First-principles data

We ran PET-MAD-S 1.6 (machine-learned potential) on Ca3NF3 [#221] and found that its G_VRH is 58.46 GPa, its E_Hill is 141.8 GPa, its C11 is 184.4 GPa, its C12 is 31.13 GPa and its C44 is 48.71 GPa.

When Al3P2As [#156] ((0001) plane strained biaxially by -1.2%) is calculated with DFT (PBEsol), the static εr is 10.8.